{"formula": "Sr₈Ag intermetallic", "sg": "I4/mmm", "case": "(001) face, 8.8 Å film", "xc": "DFT (r2SCAN)", "mean distance to the nearest neighbour [Å]": 3.626, "distance between the film's outermost nuclei [Å]": 7.345, "shortest distance between two atoms [Å]": 3.475}
{"formula": "BaAg3Sb2", "sg": "C2/m", "case": "(110) surface, 4.4 Å film", "xc": "r2SCAN+SOC", "ionization potential [eV]": 3.25}
{"formula": "MoIr₅ intermetallic", "sg": "C2/m", "xc": "DFT (r2SCAN)", "density of states within about 0.2 eV of the Fermi level [states/eV per atom]": 0.682}
{"formula": "Sc₂Al₃Si₂ (scandium aluminum silicide)", "sg": "C2/m", "xc": "DFT (r2SCAN)", "elastic Debye temperature [K]": 632.9}
{"formula": "HgCdSeTe", "sg": "P3m1", "case": "Cl incorporated on the Se sublattice (site 1 of 3), 1 in 9", "xc": "DFT-PBEsol", "substitution energy [eV]": -0.10}
{"formula": "VW₂Fe₄Ga intermetallic", "sg": "Pmmm", "xc": "DFT (r2SCAN)", "remark": "doubtful", "magnetic moment [μB/atom]": 0.89}
{"formula": "Hg4S2SeTe", "sg": "I-42m", "case": "neutral S vacancy, 32-atom cell", "xc": "hybrid DFT (HSE06)", "calculated widest gap near the Fermi level [eV]": 0.861, "calculated gap between filled and empty levels [eV]": 0.861}
{"formula": "BaIrRhP₂ (barium iridium rhodium phosphide)", "sg": "I4̄m2", "case": "neutral Ir antisite on the Rh site, 25-atom cell, from the pure elements", "xc": "DFT (r2SCAN)", "formation energy [eV]": 0.33}
{"formula": "germanium(IV) selenide (GeSe₂)", "sg": "I4̄2d", "case": "Sn incorporated on the Ge sublattice, 1 in 10", "xc": "HLE17", "calculated widest gap near the Fermi level [eV]": 2.004, "calculated gap between filled and empty levels [eV]": 2.004, "experiment": "undoped GeSe2 (amorphous): optical gap = 2.25 eV"}
{"formula": "CaCo₆As₄ (calcium cobalt arsenide)", "sg": "P6̄m2", "case": "Fe incorporated on the Co sublattice (11-fold site), 1 in 18", "xc": "mBEEF", "remark": "doubtful: it includes the strain energy of another functional's geometry", "substitution energy [eV]": -0.41}
{"formula": "SrY₃Co intermetallic", "sg": "R3̄m", "xc": "hybrid DFT (HSE06)", "density of states within about 0.4 eV of the Fermi level [states/eV per atom]": 1.028}
{"formula": "Rb₂CaZn₂S₄ (rubidium calcium zinc sulfide)", "sg": "C2/m", "xc": "DFT (r2SCAN)", "lattice constant a [Å]": 15.34, "lattice constant b [Å]": 3.997, "lattice constant c [Å]": 7.808}
{"formula": "CaBa₂B₂Se₆", "sg": "C2/m", "xc": "DFT (r2SCAN)", "electron effective mass [m_e]": 0.89}
{"formula": "InSiTe₃", "sg": "P3̄1m", "case": "Ru incorporated on the In sublattice, 1 in 6", "xc": "hybrid DFT (HSE06)", "remark": "doubtful", "net spin moment of the cell [μB]": 0.500, "largest spin moment on one atom [μB]": 0.115}
{"formula": "Sr2MgCu3As4", "sg": "P-4m2", "case": "neutral Cu vacancy (5-fold site), 40-atom cell, from the pure elements", "xc": "DFT-PBEsol", "formation energy [eV]": 0.42}
{"formula": "ordered Hf₀.₈₇₅Ti₀.₁₂₅C", "sg": "C2/m", "xc": "DFT (r2SCAN)", "lattice constant a [Å]": 11.29, "lattice constant b [Å]": 6.517, "lattice constant c [Å]": 5.642}
{"formula": "Mg₄La₂RhAg intermetallic", "sg": "Amm2", "case": "Ca incorporated on the La sublattice (13-fold site), 1 in 8", "xc": "PET-OMat-S (machine-learned potential)", "substitution energy [eV]": 0.07}
{"formula": "Al₅GaP₂As₄", "sg": "P3m1", "case": "neutral Al vacancy (site 2 of 5), 48-atom cell, from the pure elements", "xc": "DFT (LDA)", "remark": "doubtful: it includes the strain energy of another functional's geometry", "formation energy [eV]": 4.14}
{"formula": "Mg₂Hf₂ZnCd₃ intermetallic", "sg": "Fmmm", "xc": "hybrid DFT (HSE06)", "remark": "doubtful: it includes the strain energy of another functional's geometry", "energy of mixing from MgHfZn2 and MgHfCd2 in the P4/mmm structure [meV/atom]": 20.51}
{"formula": "TiTaO₄ (titanium tantalum oxide)", "sg": "P2₁/c", "xc": "DFT-PBEsol", "remark": "without LO-TO splitting", "highest zone-center phonon [cm-1]": 732}
{"formula": "A-type yttrium sesquioxide", "case": "P incorporated on the O sublattice (6-fold site), 1 in 18", "xc": "BLYP", "remark": "doubtful: differences from other cells or methods may come from unequal k-meshes, smearings or other settings", "largest spin moment on one atom [μB]": 0.628}
{"formula": "Zr₅Ni₂ intermetallic", "sg": "C2/c", "xc": "SevenNet-0 (machine-learned potential)", "shear modulus (Hill average) [GPa]": 9.63, "Young's modulus (Hill average) [GPa]": 28.05, "Poisson's ratio (Hill average)": 0.456, "longitudinal speed of sound in a polycrystal [km/s]": 4.187, "transverse speed of sound in a polycrystal [km/s]": 1.187, "elastic Debye temperature [K]": 148.7}
{"formula": "Ti2PdN", "sg": "P63/mmc", "xc": "r2SCAN+D3(BJ)-ATM", "remark": "doubtful: it includes the strain energy of another functional's geometry", "formation energy [eV/atom]": -1.27}
{"formula": "Y2CoIn", "sg": "Cmcm", "xc": "PET-OMat-S (machine-learned potential)", "bulk modulus [GPa]": 57}
{"formula": "barium manganese tetrafluoride (BaMnF₄)", "sg": "Cmc2₁", "case": "(010) face, 22.6 Å film", "xc": "HSEsol", "remark": "not the ground state", "calculated band gap [eV]": 4.20}
{"formula": "MgCd₂HgTe₄ (magnesium cadmium mercury telluride)", "sg": "R3m", "case": "(112̄0) face, 6.9 Å film", "xc": "hybrid DFT (HSE06)", "mean distance to the nearest neighbour [Å]": 2.774, "distance between the film's outermost nuclei [Å]": 5.032, "shortest distance between two atoms [Å]": 2.732}
{"formula": "ordered Mg₀.₈Zn₀.₂Se", "sg": "R3m", "case": "(112̄0) face, 6.2 Å film", "xc": "DFT (r2SCAN)", "electron affinity [eV]": 3.08}
{"formula": "Mg₂CdHgTe₄ (magnesium cadmium mercury telluride)", "sg": "I4̄", "case": "neutral interstitial Mg, 32-atom cell, from the pure elements", "xc": "vdW-DF-cx", "remark": "doubtful: it includes the strain energy of another functional's geometry", "formation energy [eV]": -0.64}
{"formula": "Nb₃CN₂", "sg": "R32", "xc": "MVS", "density of states within about 0.4 eV of the Fermi level [states/eV per atom]": 0.351}
{"formula": "molybdenum diarsenide (MoAs₂)", "sg": "Cmc2₁", "case": "(110) face, 9.3 Å film", "xc": "MS1", "remark": "doubtful: it includes the strain energy of another functional's geometry", "surface energy [J/m2]": 1.64}
{"formula": "MgSiPAs", "sg": "Cc", "case": "(010) face, 4.1 Å film", "xc": "DFT-PBEsol", "electron affinity [eV]": 4.29}
{"formula": "La₂Rh₃Ge (lanthanum rhodium germanide)", "sg": "P6₃/mmc", "case": "(101̄0) face, 4.9 Å film", "xc": "rev-vdW-DF2", "remark": "doubtful: it includes the strain energy of another functional's geometry", "surface energy [J/m2]": 1.40}